GGA-PBEsol gives Mg6Zr3Sc5 (Amm2) (remark: doubtful: the cell and its end members may not have kept one structure) an energy of mixing from Mg3Zr4 and Mg3Sc4 in the I4/mmm structure of -18.47 meV/atom.
PET-MAD-S 1.6 (machine-learned potential) gives Mg3Zr3Sc (Cmcm) (remark: doubtful: the reference from which the result counts may be unsound) an energy of mixing from Mg3Zr4 and Mg3Sc4 in the I4/mmm structure of -6.541 meV/atom.